crystal	symmetry	case	functional	energy relative to the unstrained structure [meV/atom]	σ (uniaxial, tension positive) [GPa]
AlIn3P4	R-3m	+1.5% [0001] uniaxial strain	r²SCAN	1.385	1.595